Computed values

Compound & Symmetry & Method & Result \\
\hline
Sc2Fe2CP2 & C2/m & r²SCAN & zz component of the Sc electric-field-gradient tensor in its principal axis system 1.61 ×10²¹ V/m²; η of the EFG at Sc 0.46; magnitude of the Sc quadrupole coupling constant 8.59 MHz; maximum scandium nuclear quadrupole resonance (NQR) frequency 1.80 MHz; zz component of the Fe electric-field-gradient tensor in its principal axis system -1.88 ×10²¹ V/m²; η of the EFG at Fe 0.19 \\
tetragonal V$_2$CrMn$_5$B$_2$ & P4/mbm & r²SCAN & magnetic moment at the V site -1.50 μB; magnetic moment at the Cr site -1.99 μB; magnetic moment at the B site -0.14 μB \\